Simulation summary

Crystal  Case  Functional  Remark  Core-level B 1s binding-energy shift (relative to B bonded to 3 F in gaseous BF3) [eV]
hydroxylated wurtzite ZnO(0001), with 5.6 bridging OH per nm²  B atom (bonded to 3 F, and to O of the surface) of intact adsorbed BF3, coverage 0.92 per nm²  HSE06 ΔSCF on r2SCAN+rVV10 geometries  not checked against measurements; the slab has an unscreened polarization field; a bond of the surface opens  -5.74